First-principles data

* alarsite (AlAsO₄): LDA calculated min. direct gap 3.952 eV